| Compound | Space group | System | Functional | Remark | Result |
|---|---|---|---|---|---|
| Co + Sn system (two neutral atoms in free space) | - | lowest-lying state found, measured from the free-atom dissociation limit | scalar-relativistic MP2 | not checked against measurements | interaction energy ΔE_int at 0.7 Å 630.8 eV; interaction energy ΔE_int at 0.8 Å 384.8 eV; interaction energy ΔE_int at 0.9 Å 244.1 eV; interaction energy ΔE_int at 1 Å 155.8 eV; interaction energy ΔE_int at 1.1 Å 99.08 eV |
| amorphous InGaZnO4 (cooled at 3 K/ps) | - | O atom (bonded to 1 In, 2 Ga and 1 Zn; 3.81 Å from the defect) at an O vacancy holding one H (charge +1; as H on metal; the missing O was bonded to 2 Ga and 2 Zn; nearest metals Zn at 1.6 Å, Zn at 2.2 Å, Ga at 2.3 Å, Ga at 2.6 Å and Ga at 3.5 Å) | r2SCAN | not checked against measurements; a learned potential made the glass; without the cell's charged background, about 0.2 eV higher per unit of positive charge; with the core hole its sign may differ | O 1s BE shift (initial state only) vs. mean O BE of the defect-free film 0.17 eV; initial-state O 1s core-level binding energy shift relative to the same atom in the defect-free structure 0.04 eV |
| non-crystalline Ta2O5 | - | - | DD-PBE0 on r²SCAN+rVV10 cells | a learned potential made the glass | calculated Eg (tail states included) 5.39 eV |
| α-cristobalite SiO2(101) with 4.9 Q³ silanols per nm² | - | ordered monolayer of the silanetriol C2H8O3Si (O-H* + R-Si(OH)3 → O-Si(OH)2R* + H2O, R = ethyl) | r²SCAN+rVV10 on rev-vdW-DF2 geometries | this kind of calculation missed its lab check; the silanes aren't cross-linked | packing density with the lower energy per molecule (2.45 vs. 4.9) 2.45 molecules/nm² |
| molecular O2 at an interstitial site in a-Ga-Zn-O (Ga:Zn atomic ratio 2:1) | - | site bordering a void, geometry at charge 0: spin-triplet O2, both O atoms without metal bonds | HISS | a learned potential made the glass; not checked against measurements, and a related check on crystals missed; one site in one model | effective correlation energy U_eff -0.06 eV |
| the reaction MoH(Cp)* → MoH* + (Cp)* on Mo(111) | - | - | harmonic transition-state theory on r²SCAN+rVV10//rev-vdW-DF2 | the same calculation in rev-vdW-DF2 missed its lab check on barriers | log10 of the rate constant of the forward reaction in s⁻¹ at 200 °C 2.5; log10 of the rate constant of the forward reaction in s⁻¹ at 300 °C 4.2; log10 of the rate constant of the forward reaction in s⁻¹ at 400 °C 5.4; log10(k_rev/s⁻¹) at 300 °C, per site at unit coverages 7.1 |
| amorphous HfO2 with 6.7 OH/nm² | - | reaction CF3C2H4SH → C3H4F3S* + H* (by S-H scission), slab cell with a surface area of 1.19 nm² | ωB97M-V//r²SCAN+rVV10 | r2SCAN+rVV10 missed its lab check on barriers; one patch of a glass that a learned potential made | ΔE‡ (from the adsorbed state) 0.26 eV; saddle-point energy relative to the isolated reactants -0.91 eV |
| In(acac)3 precursor on bare Cu(111) | - | molecular adsorbate, areal density 0.67 nm⁻² | r²SCAN+rVV10 | this method missed its lab check; partly dissociated, with a bond stretched by over 18%; at best metastable, as a reacted form is lower in r2SCAN+rVV10 | electronic adsorption energy ΔE_ads, exothermic negative -2.38 eV |
| reaction of [SiH2(BH3)(SiH2OH)]⁻ with H2O2 in water to give [SiH2(BH3)(OSiH2OH)]⁻ and H2O | - | 1 M undissociated species in pure water, implicit solvent only | ωB97M-V/SMD//B3LYP-D4 | checked against only a few measurements | ΔrG(25 °C) -533.8 kJ/mol; ΔE_rxn (electronic) -555.4 kJ/mol |
| amorphous HfAl2O5 | - | reaction Al-O + NH3 → Al-NH2 + H-O of one molecule with one Al-O bond, at one 1.83 Å bond picked for a low transition state and for a low product, with the attacked Al bonded to 4 O, and the leaving O to 2 Al and 1 Hf at angles of 109° and 132° to the bond, with the molecule beside it, before it reacts | r²SCAN+rVV10 | a learned potential made the glass; other bonds change too | net atomic charge on the attacked Al (Bader) 2.49 e; QTAIM charge of the leaving O atom -1.56 e; partial charge (Bader) on the molecule's N -1.42 e; AIM charge on the hydrogen atom being transferred 0.47 e |
| C2H5(a) → CH3(a) + CH2(a) on the iridium (211) surface | - | - | harmonic transition-state theory on r²SCAN+rVV10//rev-vdW-DF2 | the same calculation in rev-vdW-DF2 missed its lab check on barriers | log10 of the rate constant of the forward reaction in s⁻¹ at 200 °C 2.5; log10 of the rate constant of the forward reaction in s⁻¹ at 300 °C 4.4; log10 of the rate constant of the forward reaction in s⁻¹ at 400 °C 5.7; log10(k_rev/s⁻¹) at 300 °C, per site at unit coverages -1.2 |
| In-Ga-Zn oxide (amorphous, 2:3:1 metal atomic ratio) | - | H atom (neighbours Ga at 1.68 Å (which has 4 O), In at 1.97 Å (5 O); nearest O at 2.51 and 2.56 Å) at an O vacancy holding two H (charge +2; as one H on metal and a hydroxyl; the missing O was bonded to 1 In and 2 Ga; nearest metals Ga at 2.0 Å, In at 2.0 Å, Ga at 2.5 Å, Zn at 3.5 Å and Ga at 3.5 Å) | LAK on r²SCAN geometries | such values missed their lab check, which had only other elements; a learned potential made the glass | ²H NMR quadrupolar coupling parameter C_Q 0.067 MHz; EFG tensor asymmetry 0.25 |
| Ga(NMe2)3 adsorbed on hydroxylated wurtzite ZnO(10-10), with 3.0 terminal OH, 3.0 bridging OH and 3.0 H2O per nm² | - | molecular adsorbate, areal density 0.75 nm⁻² | rev-vdW-DF2//r²SCAN+rVV10 | not checked against measurements; counts from the monomer, though the vapour can be largely dimers; at best metastable, as a reacted form is lower in r2SCAN+rVV10; a bond of the surface opens | electronic adsorption energy ΔE_ads, exothermic negative -1.40 eV |
| Cl⁺ fragment ion production via e⁻ + SiCl3Br → SiCl2Br + Cl⁺ + 2e⁻ in the gas phase | - | - | PBE0-D3(BJ)//ωB97X-D3(BJ) | not checked against measurements | thermochemical threshold at 0 K 17.46 eV |
| HfZrO4 | Pc | Sc on Hf's site next to interstitial H, polar orthorhombic phase, Hf and Zr in alternate (001) planes, charge -2, C1 symmetry, local vibrational mode: the 3rd highest of 3 | PBEsol at r²SCAN's lattice | - | harmonic frequency ω 1024 cm⁻¹ |
| a-SiBCN containing 8 at.% H (Si28B24N54C8H10 cell) | - | one N2 molecule, at the transition state in the bottleneck of one simulation cell, centered 1.69 Å from the nearest atom of the unperturbed glass, shortest contact N···H 1.77 Å | r²SCAN+rVV10 | the glass is a bond-switching model; for the intact gas, which may also react with the glass; what the saddle joins is unconfirmed; the top is approximate, as no saddle converged | ω_harm of the guest (highest mode, fixed host) 2420 cm⁻¹; 2nd highest harmonic vibrational wavenumber of the guest in the rigid glass 310 cm⁻¹; rigid-host harmonic frequency ω of guest mode 3 (in descending order of frequency) 240 cm⁻¹; harmonic wavenumber ν̃ of the 4th highest guest mode in a rigid glass matrix 190 cm⁻¹; harmonic wavenumber ν̃ of the 5th highest guest mode in a rigid glass matrix 140 cm⁻¹ |
| gas-phase ion-pair formation e⁻ + MoCp2H → MoCpH⁺ + Cp⁻ + e⁻ | - | - | r²SCAN-D4//ωB97X-D3(BJ) | not checked against measurements | thermochemical threshold at 0 K 9.39 eV |
| H-covered Ge(111) | - | band of the scissor of AsH2 bonded to Ge (one mode per cell) at the reacting site after the step AsH3(g) + H* → AsH2* + H2(g) (at a surface Ge atom), 1.2 nm² cell | r²SCAN+rVV10 | the product may have lower forms | harmonic frequency ω 972 cm⁻¹; harmonic frequency with H replaced by D 692 cm⁻¹ |
| polar orthorhombic Hf0.5Zr0.5O2 with Sn substituting for 18.8% of the cations | - | unstressed, one Hf13Zr13Sn6O64 special quasi-random structure, single-domain, long axis labelled 1, positive 3 along the polarization relative to the fluorite parent phase | r2SCAN | not checked against measurements | 33 component of the piezoelectric stress tensor e -2.49 C/m²; 31 component of the piezoelectric stress tensor e -4.13 C/m²; 32 component of the piezoelectric stress tensor e -2.28 C/m²; 15 component of the piezoelectric stress tensor e -0.67 C/m²; 24 component of the piezoelectric stress tensor e 0.37 C/m² |
| an isolated pair of neutral Mo and Pb atoms | - | lowest electronic state found, the interaction energy over the bare nuclei's repulsion | scalar-relativistic r²SCAN | not checked against measurements; lacks spin-orbit coupling, which matters here | screening function χ at an internuclear separation of 1.1 Å 0.00425; screening function χ at an internuclear separation of 1.2 Å 0.00309; screening function χ at an internuclear separation of 1.3 Å 0.00226; screening function χ at an internuclear separation of 1.4 Å 0.00165; screening function χ at an internuclear separation of 1.5 Å 0.00119; screening function χ at an internuclear separation of 1.6 Å 0.000842 |
| wurtzite GaN with In on 8.33% of the cation sites | - | (0001) film at 0% biaxial strain, one quasi-random Ga44In4N48 cell | r²SCAN+rVV10 | - | effective coordination number of gallium 4.0; mean bond length around Ga 1.948 Å; effective coordination number of indium 4.0; mean bond length around In 2.113 Å; effective coordination number of nitrogen 3.9; mean bond length around N 1.957 Å |
| an isolated pair of neutral P and Ba atoms | - | lowest electronic state found, positive if the Ba end is positive | scalar-relativistic r²SCAN | - | electric dipole moment at an internuclear distance of 1.2 Å 2.63 D; electric dipole moment at an internuclear distance of 1.3 Å 2.87 D; electric dipole moment at an internuclear distance of 1.4 Å 1.96 D; electric dipole moment at an internuclear distance of 1.5 Å 2.82 D; electric dipole moment at an internuclear distance of 1.6 Å 3.63 D; electric dipole moment at an internuclear distance of 1.8 Å 3.19 D |
| reaction TiCpCl3* + H* → TiCl3* + CpH* on N/Ti-terminated TiN(100) | - | - | r²SCAN+rVV10//rev-vdW-DF2 | this method puts whole depositions too far uphill | ΔE_rxn (species adsorbed separately) 0.20 eV |
| Si (silicon) | - | O–Zn defect pair (O_i–Zn_Si), charge -1, spin 1/2, about Cs symmetry, nucleus: Si with 3 Si at 2.33 to 2.36 Å and 1 Zn at 2.36 Å, 3.46 Å from the atom with the most spin | PBEsol on HSE06 geometries | - | Voronoi atomic spin population ρ 0.112 electrons |